DFT results

Mn/Al(111) surface alloy with 0.25 ML Mn in the top layer was studied in DFT (PBEsol) (remark: the added element's arrangement is assumed), where its work function equals 4.11 eV.
The (210) surface of Mo in Im-3m (15.5 Å slab, relaxed in the 1×1 cell, cut between atomic planes 0.70 Å apart) was studied in DFT (r2SCAN) (remark: r2SCAN probably overstates the clean faces' magnetism), where its work function equals 4.08 eV. In experiments on Mo (bcc, Im-3m), the work function is 4.3 eV (polycrystal).
Within DFT (r2SCAN), (111) cleavage through a layer of substitutional As on Ir sites in iridium (Ir) in Fm-3m (3.91 As atoms/nm² (1 per 4 primitive surface cells), charge-neutral supercell, cleaved between atomic layers 2.22 Å apart, As on the relaxed cleavage surface) is found to have a work function (of the face with As) of 5.07 eV.
The (10-12) surface of cobalt (Co) in P6_3/mmc (vicinal, unreconstructed, terrace plane: (10-11), terrace termination: short d12, edge termination: lowest PBEsol energy, min. CN: 7 (Co)) was studied in RPBE on rescaled PBEsol geometries (remark: not checked against measurements), where its work function equals 4.27 eV. Measurements on Co (phase not stated) find a work function of 5 eV (typical literature value).
Within r2SCAN+rVV10 on rescaled PBEsol geometries, the crystal surface cut parallel to the (7 11 9) plane of titanium nitride (TiN) in Fm-3m (unreconstructed step, vicinal (111) with Ti-terminated terraces, lowest-energy edge in PBEsol at midway chemical potentials, least-coordinated atom Ti (3 neighbours), 1 extra N atom per period compared with bulk and terraces) (remark: not checked against measurements; run without spin, though a magnetic state lies lower) is found to have a work function of 4.36 eV.
The (01-12) surface of scandium (Sc) in P6_3/mmc (15.4 Å thick slab, relaxed (1×1) surface, cleaved between atomic layers 1.29 Å apart) was studied in DFT (r2SCAN) (remark: a lower, probably false magnetic state was set aside), where its work function equals 3.00 eV. Experiment gives Sc (hcp, P63/mmc) a work function of 3.5 eV.